Simulation summary

crystal, space group, system, functional, remark, result
"amorphous mixed oxide of indium, gallium and zinc in the atomic proportions 2:3:1", -, "O atom (neighbours Ga at 1.86 Å (which has 4 O), Ga at 1.95 Å (5 O), In at 2.16 Å (4 O); 3.64 Å from the defect) at interstitial H (charge -1; as H on metal; nearest metals In at 1.7 Å, Zn at 2.7 Å, Zn at 2.9 Å, Ga at 3.3 Å and Ga at 3.8 Å)", HSE06 on r²SCAN geometries, such values missed their lab check; a learned potential made the glass; usually not the lowest form at this charge; includes a lasting rearrangement of the glass, C_Q(¹⁷O) 6.54 MHz; EFG asymmetry parameter η 0.38
acac ligand detachment from Mo(acac)3* to give Mo(acac)2* + acac* on Mo(110) with B preadsorbed at 24.0 × 10¹⁴ atoms/cm², -, "1.75 nm² cell, acac: acetylacetonate", harmonic transition-state theory on rev-vdW-DF2, "this method missed its lab check on clean surfaces' barriers; the search may have missed a lower arrangement of the layer; DFT didn't follow the whole path; may be too fast, as any rise to the separated fragments isn't counted", log10 of the forward rate constant in s⁻¹ at 200 °C 7.3; log10 of the forward rate constant in s⁻¹ at 300 °C 8.7; log10 of the forward rate constant in s⁻¹ at 400 °C 9.8; log10 of the reactive sticking probability at 300 °C 0.0
"substrate-free Hf0.5Zr0.5O2 film with a thickness of 6 cation layers, cut parallel to the (100) plane of the polar Pca21 crystal", -, "polar axis c, Hf and Zr in alternate planes, with 1 HF taken up on each face per 26 Å² cell", r²SCAN+rVV10, not checked against measurements; the bare film is only metastable; sensitive to the arrangement of H, "ionization potential change ΔI compared with the bare slab (bulk valence band top to vacuum level, both faces averaged) 0.14 eV"
O-deficient orthorhombic Pca2_1 ZrO2 with uncompensated vacancies on 3.12% of the O sites, -, "(001) film at +2% biaxial strain, Zr32O62 cell, lowest unconstrained path found for polarization reversal in 32 formula units", r²SCAN+rVV10, not checked against measurements; the path passes a structure below both polar states; a path that begins at a vacancy wasn't tried, "transition-state energy for polarization switching, relative to the initial polar state 19.2 meV per formula unit"
gaseous AsH(CF3), -, name: hydrido(trifluoromethyl)arsenic, G0W0@ωB97X-D3(BJ)//ωB97X-D3(BJ), not checked against measurements, "vertical ionization energy from occupied level 7 (counted from the HOMO, degenerate levels as one) 16.9 eV; vertical ionization energy from occupied level 8 (counted from the HOMO, degenerate levels as one) 18.1 eV; vertical ionization energy from occupied level 9 (counted from the HOMO, degenerate levels as one) 20.1 eV; vertical ionization energy from occupied level 10 (counted from the HOMO, degenerate levels as one) 21.1 eV; vertical ionization energy from occupied level 11 (counted from the HOMO, degenerate levels as one) 21.6 eV; vertical ionization energy from occupied level 12 (counted from the HOMO, degenerate levels as one) 23.6 eV"
beta-Ga2O3, "C2/m, no. 12", "Be atom occupying a Ga lattice site neighboring a C atom occupying an O lattice site, charge 0, spin 1/2, on the Ga site with 4 O at a mean 1.84 Å and the O site with 3 Ga at a mean 1.87 Å, about C1 symmetry, nucleus: Ga with 4 O at 1.81 to 2.01 Å, 2.83 Å from the atom with the most spin", DD-PBE0 on HSE06 geometries, this charge is never the stable one, C_Q(⁶⁹Ga) 49.9 MHz; integrated spin magnetization in the atom's Voronoi volume 0.013 electrons
GaN (gallium nitride), -, "Be atom occupying a Ga lattice site neighboring a Fe atom occupying a Ga lattice site, in its lowest form at each charge", DFT-r2SCAN, its two charges lie on unlike sites or axes; not checked against measurements, "(-/0) charge transition level above the VBM 0.51 eV; shift per unit pressure of the (0/-1) defect level measured from the valence band edge, E_T − E_V -3 meV/GPa; pressure derivative of the (0/-1) level depth below the conduction-band minimum 38 meV/GPa"
otherwise clean Si0.5Ge0.5(001)-(2×1) coherently strained to Si (−2.0% strain), -, "reaction BCl* → B* + Cl* (decomposition of an adsorbed fragment; the group's Cl moves to a surface Si atom that is two bonds from its site) bridging the two atoms of one dimer (Si and Si), 2.36 nm² cell", r²SCAN+rVV10, one random arrangement of the alloy, "R(Cl-Si) in the transition-state geometry, new bond 2.21 Å; TS bond length of the B–Cl bond that is cleaved 2.43 Å; ν_i(TS), lower bound 187 1/cm"
conversion of adsorbed N2H4 to adsorbed NH2NH plus adsorbed hydrogen on Ru(10-15) covered beforehand by 0.6 p-cymene per nm², -, "1.69 nm² cell, cymene: p-cymene", rev-vdW-DF2, this method missed its lab check on clean surfaces' barriers; the search may have missed a lower arrangement of the layer; any barrier to entering the layer is left out, TS energy vs. gas-phase reactant -1.30 eV
wurtzite AlN, P63mc, "C on N's site next to Li on Al's site, charge -1, atom: Al with 3 N at 1.87 to 1.93 Å and 1 C at 1.93 Å, 1.9 Å from the defect", PBEsol ΔSCF on r²SCAN geometries, "such values missed their lab check, which had only other elements", ΔBE(Al 2p) vs. defect-free bulk -0.88 eV
"amorphous SiO2 of ordinary density, built by bond switching", -, "one HF molecule, at one cell's bottleneck, in a ring of 7 Si and 7 O atoms, centred 2.38 Å from the nearest atom of the undisturbed glass, closest contact H to O 1.57 Å", PBE0-D3(BJ) on r²SCAN+rVV10 geometries, not checked against measurements; the glass is a bond-switching model, "permeation barrier (highest point on the lowest-barrier path through the glass, relative to the free gas) -0.06 eV; bottleneck energy of the easiest diffusion path through the glass, relative to the most stable site 0.44 eV"
LaF3(0001), -, "ligand transfer F* + AlCl(CH3)2 → CH3* + AlFCl(CH3), which hands CH3 to a top La atom (originally bonded to 9 F; already with 1 CH3 in place of as many F), 1.33 nm² cell", r²SCAN+rVV10, not checked against measurements, "ΔE_ads before reaction (negative if bound) -1.90 eV; final-state energy before desorption, relative to the separated reactants -0.34 eV"
sapphire (Al2O3), -, "Nb atom occupying an Al lattice site, net spin 1 μB at charge +1 and 2 μB at charge 0", DFT-r2SCAN, "such barriers missed their lab check, and real ones can be far lower", "height of the crossing point above the initial-state minimum in the configuration coordinate diagram, electron capture at q = +1 0.85 eV; electron capture barrier from Marcus theory (initial charge state +1) 0.88 eV; hole capture barrier from Marcus theory (initial charge state 0) 1.76 eV"
β-N4Si3, "P63/m, no. 176", "Ge atom occupying a Si lattice site neighboring a P atom occupying a Si lattice site, net spin 1 μB at charge 0 and 0 μB at charge -1, in a metastable form at charge -1", DFT-r2SCAN, "one charge is never the lowest (negative U); such barriers missed their lab check, and real ones can be far lower", "height of the crossing point above the initial-state minimum in the configuration coordinate diagram, electron capture at q = 0 0.00 eV; electron capture barrier from Marcus theory (initial charge state 0) 0.01 eV; hole capture barrier from Marcus theory (initial charge state -1) 0.83 eV"
an extra Ir atom in amorphous MgSiO3, -, "charge +1, Fermi level at mid-gap, mean over cells' lowest sites", PBEsol on r²SCAN geometries, not checked against measurements; a learned potential made the glass; the glass settled further in some cells, solution energy with bulk iridium as the reference state 4.84 eV; incorporation energy relative to an isolated Ir atom -3.53 eV
bare Cu2O(111), -, "Cl atom (bonded to Cu of the surface) of reacted SiMe3Cl (split into C3H9Si (on Cu and O) and Cl (on Cu)), coverage 0.81 per nm²", PBEsol ΔSCF on r²SCAN+rVV10 geometries, "its lab check passed, but had no case like this; another termination may be more stable; the surface is metastable, as it has a lower form; includes a rearrangement of the slab; other products may be lower", "E_B(Cl 2p3/2) (adsorbate-free surface E_vac = 0, calibrated to one experimental line) 203.20 eV"
titanium-containing Σ = 3 (112)[1-10] symmetrical tilt boundary in face-centred cubic Rh, -, "substituting for Rh, 5.65 solute atoms per nm²", r²SCAN + Landauer transport, this method missed its lab check on pure metals' clean boundaries; may not be converged, "solute-induced increase in specific grain boundary resistance 0.204 fΩ m²; areal resistance 0.572 fΩ m²; average electron reflection coefficient 56.9 %; area-normalised Landauer conductance, G/A 0.9962 ×10¹⁵ S/m²"
SiHCl3* → SiCl3* + H* reaction on dmap-precovered (1.9 dmap/nm²) NiSi(111) with Ni/Si termination, -, "1.54 nm² cell, dmap: 1-dimethylamino-2-propoxide", harmonic transition-state theory on r²SCAN+rVV10//rev-vdW-DF2, "the same calculation in rev-vdW-DF2 missed its lab check on clean surfaces' barriers; the layer has a lower arrangement that the search missed; the barrier may be too low, as DFT didn't follow the whole path; may be too fast, as any rise to the separated fragments isn't counted", "log10 of the forward rate constant in s⁻¹ at 200 °C 9.1; log10 of the forward rate constant in s⁻¹ at 300 °C 9.7; log10 of the forward rate constant in s⁻¹ at 400 °C 10.2; log10(s_r) at 300 °C, with s_r the reactive sticking coefficient without blocking by the layer -3.0"
RuSi (ruthenium silicide), "Pm-3m, no. 221", "K atom occupying a Si lattice site, rich limits set by the pure elements or spontaneous vacancies, ignoring other compounds", DFT-r2SCAN, not checked against measurements; may not be converged with the cell's size, "defect formation energy of dissolved K, Ru-rich chemical potentials, bulk K reference 4.49 eV; defect formation energy of dissolved K, Si-rich chemical potentials, bulk K reference 4.76 eV"
bare (100) surface of TiN, -, "ordered monolayer of the alkyne C8H6 (R-C≡CH → RCC* + ½ H2, R = phenyl), 3.74 molecules per nm², 1 per cell", BEEF-vdW on rev-vdW-DF2 geometries, this kind of calculation missed its lab check; such changes were mostly too negative, work function shift relative to the uncoated surface 1.15 eV
silicon vacancy close to the Si(001)/Si3N4 interface, -, 3.8 Å into the Si from interface 1, DFT-HSE06, one site in one model; the defect moves or rebonds away from this site; includes a wider rearrangement of the stack; the carrier is trapped on other atoms nearby; its rebonding leaves an atom further out short of a bond; this method missed its lab check, "E(0/-1) − E_V, with E_V of Si 0.71 eV"
Si(100)-(2×1):H with one H on each dimer atom, -, "etch step I(g) → I (on its neighbour Si and a further Si), with the surface's Si-Si parted (the first reaction of I• near the Si-Si back bond of (*Si)2(*SiH)SiI), 1.18 nm² cell", RPBE//r²SCAN+rVV10, r2SCAN+rVV10 missed its lab check on barriers; a barrierless path may exist; a lower path may exist; another bond may react more easily; semilocal DFT tends to lower or remove radicals' barriers; the saddle may be that of another motion, activation barrier in the reverse direction 0.17 eV
4H-SiC, P63mc, "P on Si's site next to Sc on Si's site, 4H polytype, charge +1, spin 1/2, on the quasi-cubic site of Si and the quasi-cubic site of Si, about C1 symmetry, nucleus: C with 3 Si at 1.86 to 1.88 Å and 1 Sc at 2.15 Å, with the most spin", DFT-HSE06, -, smallest-magnitude principal value of the ¹³C hyperfine tensor 4.71 MHz; middle principal component of the carbon-13 HFC tensor (ordered by magnitude) 4.82 MHz; ¹³C hyperfine tensor eigenvalue with the largest absolute value 158 MHz; core polarisation term of the ¹³C isotropic HFCC -58.8 MHz
gaseous AlC7H23N2Si2 in the saturated vapor over solid Al2(hmds)2(Me)2(NH2)2, -, "molecular crystal, space group P21/c, 2 formula units per primitive cell, hypothetical packing copied from the Ga analogue", rev-vdW-DF2, "this method missed its lab check on differences between like compounds; melting and decomposition are ignored; this method overstates metal-organics' vapor pressures, on average over tenfold; a very soft mode may overstate the entropy and pressure; this functional's sublimation energies depend on the pseudopotentials", amount fraction at the temperature at which the equilibrium vapour pressure is 1 Torr 7.4e-05